formula, symmetry, system, method, remark, defect formation enthalpy ΔHf [eV]
rhombohedral Be₂Ir₄GaAl, R-3m, "neutral Ir vacancy (next to 1 Al, 4 Be and 3 Ga), 32 atoms per supercell, pure elements as reference", DFT (r2SCAN), -, 2.07
cubic RuNiAl₂, Fm-3m, "neutral Ru vacancy, 32 atoms per supercell, pure elements as reference", SevenNet-l3i5 (machine-learned potential), -, 0.94
tetragonal LaBiAl₂O₆, I-42m, "neutral La vacancy, 40 atoms per supercell, pure elements as reference", DFT-PBEsol, -, 12.59
trigonal WMo₃S₄Se₄, P3m1, "neutral Se-on-S antisite defect (site 2 of 4), 36 atoms per supercell, pure elements as reference", optB88-vdW, doubtful: it includes the strain energy of another functional's geometry, 0.83
WMoS2Se2, P-6m2, "neutral Mo-on-S antisite, 24-atom cell, from the pure elements", DFT-PBE, doubtful: it includes the strain energy of another functional's geometry, 5.17
cubic Ca₆HfO₈, Fm-3m, "neutral O vacancy (6-fold site), 30 atoms per supercell, pure elements as reference", MACE-MPA-0 (machine-learned potential), -, 7.45
orthorhombic MgAl₃, Cmmm, "neutral Al vacancy (next to 8 Al and 4 Mg), 32-atom cell, Mg-rich growth conditions", PET-OMat-S (machine-learned potential), -, 0.72
CuAu-I-type Ga₂AsSb, -, "neutral Ga vacancy, 32 atoms per supercell, pure elements as reference", MACE-MPA-0 (machine-learned potential), -, 1.42
trigonal LaY₂LuO₆, P3m1, "neutral native Lu interstitial, 30 atoms per supercell, pure elements as reference", DFT-PBEsol, doubtful, 4.01
FeB-type HfSi, -, "neutral interstitial B, 32-atom cell, Si-rich growth conditions", PET-OMAD-S (machine-learned potential), -, 1.39
WMoAl10, P312, "neutral Al vacancy (site 2 of 5), 36-atom cell, from the pure elements", WC, doubtful: it includes the strain energy of another functional's geometry, 2.10
nickeline (NiAs), P63/mmc, "neutral Ni vacancy, 32-atom cell, Ni-rich", LAK, doubtful: it includes the strain energy of another functional's geometry, 0.58